{"compound": "P42/nmc Hf0.5Zr0.5O2 containing 6.25 cation% Y, 3.12 cation% Ce and compensating vacancies on 1.56% of O sites", "system": "fully relaxed Zr15Hf14Y2CeO63 supercell, one special quasi-random structure", "method": "HSE06", "remark": "not checked against measurements", "shortest edge of the pseudocubic cell [Å]": 5.098, "middle edge of the pseudocubic cell [Å]": 5.111, "longest edge of the pseudocubic cell [Å]": 5.176}
{"compound": "loss of one I atom from adsorbed RhI2 to the Rh(111) surface, leaving RhI* and I*", "method": "harmonic transition-state theory on rev-vdW-DF2", "remark": "this method missed its lab check on barriers; the saddle has no imaginary mode on a rigid slab", "log10 of the forward rate constant in s⁻¹ (200 °C)": 8.7, "log10 of the forward rate constant in s⁻¹ (300 °C)": 9.3, "log10 of the forward rate constant in s⁻¹ (400 °C)": 9.8, "log10 of the backward rate constant in s⁻¹ (300 °C, per site at unit coverages)": 11.6}
{"compound": "AlF3(ads) → AlF2(ads) + F(ads) on Al-terminated Al3Ti(110)", "method": "harmonic transition-state theory on rev-vdW-DF2", "remark": "this method missed its lab check on barriers", "log10 of the forward rate constant in s⁻¹ (200 °C)": 6.1, "log10 of the forward rate constant in s⁻¹ (300 °C)": 7.4, "log10 of the forward rate constant in s⁻¹ (400 °C)": 8.2, "log10 of the backward rate constant in s⁻¹ (300 °C, per site at unit coverages)": 11.4, "log10 of the reaction probability per collision from the gas (300 °C)": 0.0}
{"compound": "low-density a-InGaZnO4 model with ρ = 5.53 g·cm⁻³", "system": "In atom (neighbours O at 2.08, 2.12, 2.16, 2.17, 2.27 and 2.58 Å; nearest metal Ga at 2.99 Å; 4.58 Å from the defect) at an O vacancy holding one H (charge 0; as H on metal; the missing O was bonded to 1 In, 1 Ga and 1 Zn; nearest metals Zn at 1.8 Å, In at 2.4 Å, Ga at 2.8 Å, In at 3.2 Å and Zn at 3.4 Å)", "method": "r2SCAN", "remark": "a learned potential made the glass; it may ionize in a larger cell; this form is never the stable one in HSE06", "net s spin on the atom (in its PAW sphere) [electrons]": 0.003, "net p spin on the atom (in its PAW sphere) [electrons]": 0.000, "net d spin on the atom (in its PAW sphere) [electrons]": 0.000}
{"compound": "NiAl (nickel monoaluminide)", "space_group": "Pm-3m", "system": "free-standing (111) slab, 1.07 nm thick,, 13 atomic layers, Al-terminated on both sides, ordered O adlayer of 7.1 atoms/nm² on the top surface", "method": "PBEsol on rescaled r2SCAN geometries", "density of states at the Fermi level (per atom of the conductor) [states/(eV atom)]": 0.260}
{"compound": "gaseous triethoxyborane (B(OEt)3)", "system": "C atom (bonded to 3 H and C; one of 3 alike), isolated molecule", "method": "r2SCAN+rVV10", "bond length C-H [Å]": 1.09, "bond length C-C [Å]": 1.51}
{"compound": "gas-phase dissociation EtPO3H2 → CH3CH2P(O)OH + OH", "system": "parent molecule: ethylphosphonic acid", "method": "ωB97M-V//ωB97X-D3(BJ)", "remark": "not checked against measurements", "bond dissociation energy at 0 K [eV]": 5.12}
{"compound": "a-SiO2 with 4.1 surface OH sites per nm²", "system": "band of the Hf-N stretch of N bonded to two C and Hf (mixed with the rock of CH3 bonded to N; the 2nd highest in wavenumber of 3 such; one mode per cell) at the reacting site after the step O-H* + Hf(NEtMe)4 → O-Hf(NEtMe)3* + HNEtMe, lateral cell size 1.5 nm²", "method": "r2SCAN+rVV10", "remark": "not checked against measurements; one small patch, and a learned potential made the glass; the product may have lower forms", "infrared intensity (per cell, field normal to the surface) [km/mol]": 0.8}
{"compound": "Ge–O bond cleavage in Ge(OGeH3)(OH)2-OGeH3 (a cluster model of GeO2) by F⁻ in aqueous solution", "system": "extra explicit waters: 3, etchant: 1 M, mechanism: associative, path: alternative to the lowest found", "method": "r2SCAN-D4/SMD//B3LYP-D4", "remark": "this method missed its lab check", "Gibbs energy barrier at 25 °C (largest rise from the reactants or any minimum reached first) [kJ/mol]": 58.6}
{"compound": "Ir(111)-(2×2) with 0.25 ML of O in fcc sites", "system": "C atom (bonded to H and 2 C; C-C 1.36 to 1.47 Å; one of 2 alike) of intact adsorbed MgCp2, surface coverage 0.98 nm⁻²", "method": "r2SCAN ΔSCF on r2SCAN+rVV10 geometries", "remark": "its lab check passed, but had no case like this; partly dissociated, with a bond stretched by over 18%", "core-level C 1s binding energy (from the Fermi level, calibrated to one measured line) [eV]": 283.43}
{"compound": "cadmoselite (cadmium(II) selenide)", "system": "Cl interstitial defect", "method": "r2SCAN+rVV10", "Bader charge of the Cl atom (defect charge -1) [e]": -0.72}
{"compound": "BN", "space_group": "F-43m", "system": "vacancy of N, charge +1, atom: B with 3 N at 1.52 Å, 1.7 Å from the defect", "method": "HSE06 ΔSCF on r2SCAN geometries", "remark": "such values missed their lab check, which had only other elements", "core-level B 1s binding-energy shift (relative to the perfect crystal) [eV]": 0.34}
{"compound": "neutral Sn atom interacting with a neutral Hg atom in vacuum", "system": "lowest state found, referenced to the free atoms", "method": "scalar-relativistic MP2", "remark": "not checked against measurements", "interaction energy (0.9 Å apart) [eV]": 529.2, "interaction energy (1 Å apart) [eV]": 338.0, "interaction energy (1.1 Å apart) [eV]": 220.3, "interaction energy (1.2 Å apart) [eV]": 144.1, "interaction energy (1.3 Å apart) [eV]": 93.33, "interaction energy (1.4 Å apart) [eV]": 60.24}
{"compound": "Ru(0001) at a terrace loading of 4.0 F/nm²", "system": "etch step *RuF3 + *F → RuF4(g) (the Ru is an adatom, and takes F from the terrace), lateral cell area of 1.01 nm²", "method": "r2SCAN+rVV10", "remark": "not checked against measurements; the open-shell product is less sure", "reaction energy (to the separated products) [eV]": 4.46}
{"compound": "aqueous In(OH)F(H2O)-OIn(OH)2(H2O) + HF2⁻ reaction (In–O cleavage, In2O3 cluster model)", "system": "microsolvated by 3 extra waters, 1 mol/L etchant, metal binds the entering ligand first", "method": "LC-ωPBE-D3(BJ)/SMD//B3LYP-D4", "remark": "this method missed its lab check; rough, as its top isn't a saddle; the metal has fewer neighbors than in many solids, so may react far more easily than its film; the metal may hold too few waters; ωB97M-V's barriers on metals are below measured ones; forms with a further bridge, which can be much lower, were left out", "Gibbs energy barrier at 25 °C (largest rise from the reactants or any minimum reached first) [kJ/mol]": 41.9, "log10 of the Eyring rate per bond in s⁻¹ (25 °C, 1 mol/L of etchant)": 5.5}
{"compound": "amorphous In-Ga-Zn oxide (In:Ga:Zn = 3:1:1)", "system": "In atom (bonded to 5 O; 3.51 Å from the defect) at an O vacancy holding one H (charge +1; as H on metal; the missing O was bonded to 1 In and 3 Zn; nearest metals Zn at 2.0 Å, Zn at 2.1 Å, Zn at 2.4 Å, In at 2.5 Å and In at 3.0 Å)", "method": "LAK on r2SCAN geometries", "remark": "such values missed their lab check, which had only other elements; a learned potential made the glass; the sign means little, as η is near 1", "quadrupole coupling C_Q of ¹¹⁵In [MHz]": 149}
{"compound": "magnesium aluminium oxide spinel", "system": "B dopant on an O site", "method": "r2SCAN with HSE06 band edges", "remark": "an unsure finite-size correction; the host's gap may be too narrow", "transition level above valence band (+5/+3) [eV]": 2.39, "transition level below conduction band (+5/+3) [eV]": 4.79, "transition level above valence band (+3/+2) [eV]": 3.76, "transition level below conduction band (+3/+2) [eV]": 3.43}
{"compound": "amorphous In-Ga-Zn oxide (In:Ga:Zn = 1:4:1)", "system": "Ga atom (bonded to 4 O; 3.77 Å from the defect) at an O vacancy holding one H (charge +1; as H on metal; the missing O was bonded to 1 In and 2 Ga; nearest metals Ga at 1.9 Å, In at 2.5 Å, Ga at 2.9 Å, Ga at 2.9 Å and Ga at 3.3 Å)", "method": "LAK on r2SCAN geometries", "remark": "such values missed their lab check; a learned potential made the glass; the sign means little, as η is near 1", "quadrupole coupling C_Q of ⁷¹Ga [MHz]": -16.1}
{"compound": "tetragonal germanium(IV) oxide", "system": "Cu dopant on a Ge site, charge -1, spin 1, about D2h symmetry", "method": "HSE06", "net spin on all the Cu atoms [electrons]": 1.14, "net spin on all the Ge atoms [electrons]": 0.01, "net spin on all the O atoms [electrons]": 0.85}
{"compound": "ZrF⁻ formation by gas-phase elimination of atomic H from ZrHF⁻", "method": "ωB97M-V//ωB97X-D3(BJ)", "remark": "not checked against measurements", "dissociation energy at 0 K [eV]": 3.00}
{"compound": "wurtzite AlN", "space_group": "P63mc", "system": "Zn on Al's site, in its lowest form at each charge", "method": "HSE06", "remark": "not checked against measurements", "relaxation volume (charge +1, Fermi level at the valence band top) [Å³]": 4.7, "relaxation volume (charge +1, Fermi level at the conduction band bottom) [Å³]": 11.6, "slope of the formation energy with tensile biaxial strain in the (001) plane (charge +1, Fermi level at the valence band top) [meV/%]": -17, "slope of the formation energy with tensile strain under uniaxial stress along [100] (charge +1, Fermi level at the valence band top, minimum over orientations) [meV/%]": -44, "slope of the formation energy with tensile strain under uniaxial stress along [100] (charge +1, Fermi level at the valence band top, maximum over orientations) [meV/%]": 13}
{"compound": "4H-carborundum", "space_group": "P63mc", "system": "Sr dopant on a C site, substitutional site 2a, coordination number 4 with Si ligands, mean bond length at the site 1.89 Å", "method": "HSE06", "remark": "a lower state may be missing", "zero phonon line (electron capture at charge +3) [eV]": 1.60, "relaxation energy (electron capture at charge +3) [eV]": 0.25, "mean phonon energy (electron capture at charge +3) [meV]": 75, "lower bound on the Huang Rhys factor (electron capture at charge +3)": 3.3, "classical barrier to nonradiative capture (electron capture at charge +3) [eV]": 1.86, "emission peak if radiative (electron capture at charge +3) [eV]": 1.35}
{"compound": "amorphous In-Ga-Zn oxide (In:Ga:Zn = 1:1:2)", "system": "O atom (bonded to 2 In, 1 Ga and 1 Zn; 2.94 Å from the defect) at interstitial H (charge -1; as H on metal; nearest metals Zn at 1.7 Å, In at 2.1 Å, Zn at 2.3 Å, Ga at 2.6 Å and In at 3.2 Å)", "method": "LAK on r2SCAN geometries", "remark": "such values missed their lab check; a learned potential made the glass; usually not the lowest form at this charge", "quadrupole coupling C_Q of ¹⁷O [MHz]": 2.55}
{"compound": "monoclinic hafnium(IV) oxide", "system": "oxygen monovacancy (V_O), 4-fold coordinated O site, charge state 0, isotropic average", "method": "HSE06 (partly with r2SCAN force constants) + T-matrix and Boltzmann transport", "remark": "the same calculation in r2SCAN missed its lab check; the host's anharmonic force constants fit less well than usual; a lower structure may have been missed; this charge state may not be the stable one", "threshold defect concentration (lowering the lattice thermal conductivity at 300 K by 10%) [cm⁻³]": 2e+20}
{"compound": "atomic F adsorbed on chlorinated α-Al2O3(0001), with 5.1 terminal Cl and 5.1 bridging OH per nm²", "system": "coverage 0.73 per nm²", "method": "RPBE-D3//r2SCAN+rVV10", "remark": "not checked against measurements; distant slab atoms move, so it may depend on the cell's size; at best metastable, as a reacted form is lower in r2SCAN+rVV10", "adsorption energy (negative if bound) [eV]": -1.97, "adsorption energy (against half a free F2 molecule) [eV]": -0.99}
{"compound": "gaseous P(OMe)2", "system": "name: dimethoxophosphorus", "method": "ωB97M-V//ωB97X-D3(BJ)", "remark": "not checked against measurements", "vertical ionization energy [eV]": 7.45, "adiabatic ionization energy [eV]": 6.36, "vertical electron affinity [eV]": 0.26, "adiabatic electron affinity [eV]": 0.58, "anion vertical detachment energy [eV]": 0.82}
{"compound": "AlMe3 adsorbed on bare Ta(110)", "system": "coverage 0.81 per nm², intact", "method": "vdW-DF2", "remark": "the same calculation in r2SCAN+rVV10 missed its lab check; counts from the monomer, though the vapour can be largely dimers; at best metastable, as a reacted form is lower in r2SCAN+rVV10", "adsorption energy (negative if bound) [eV]": -0.78}
{"compound": "step in which adsorbed BH3 and adsorbed I react to give adsorbed BH2 and adsorbed HI on Mo(321)", "method": "r2SCAN+rVV10//rev-vdW-DF2", "remark": "not checked against measurements", "reaction energy (each species adsorbed separately) [eV]": 2.01}
{"compound": "the (305)[010] symmetric tilt grain boundary in C11b MoSi2", "method": "r2SCAN", "remark": "not checked against measurements; a lower structure may exist", "work of separation [J/m²]": 3.29}
{"compound": "MgO", "space_group": "Fm-3m", "system": "Fe on Mg's site", "method": "DD-RSH-CAM", "remark": "less sure for a partly filled d or f shell; the host's gap may be too wide; this method missed its lab check", "transition level above valence band (+2/+1) [eV]": 0.43, "transition level below conduction band (+2/+1) [eV]": 8.10, "transition level above valence band (+1/0) [eV]": 4.69, "transition level below conduction band (+1/0) [eV]": 3.83, "transition level above valence band (0/-1) [eV]": 8.37, "transition level below conduction band (0/-1) [eV]": 0.16, "measured": "MgO (Fm-3m): defect level below the conduction band 3.31 eV (for Fe, donor, Fe2+ to Fe3+ on Mg site, thermal ionisation, bulk), defect level below the conduction band 3.31 eV (for Fe, donor, Fe2+/Fe3+ on Mg site, thermal ionisation, bulk)"}
{"compound": "an O vacancy near the interface of amorphous HfO2 on monolayer WSe2", "system": "2.0 Å into the amorphous HfO2 from interface 1", "method": "r2SCAN+rVV10", "remark": "one site in one model; shallow levels aren't counted; the defect moves or rebonds away from this site; includes a wider rearrangement of the stack; a lower structure may be missing", "stable charge across the gap of monolayer WSe2 [e]": 2}
{"compound": "aqueous cleavage of the Si-H bond of Si-H on the dimer of a nine-atom cage cut from Si(100) and capped with H (a cluster model of silicon) by HF", "system": "3 additional explicit water molecules, 1 M etchant, direct pathway without adduct formation", "method": "ωB97M-V/SMD//B3LYP-D4", "remark": "this method missed its lab check", "gas-phase electronic part of the Gibbs energy barrier at 25 °C [kJ/mol]": 98.7, "continuum solvation part of the Gibbs energy barrier at 25 °C [kJ/mol]": -15.6, "zero-point part of the Gibbs energy barrier at 25 °C [kJ/mol]": -8.7, "thermal enthalpy part of the Gibbs energy barrier at 25 °C [kJ/mol]": 3.6, "entropic (-TΔS) part of the Gibbs energy barrier at 25 °C [kJ/mol]": 44.2}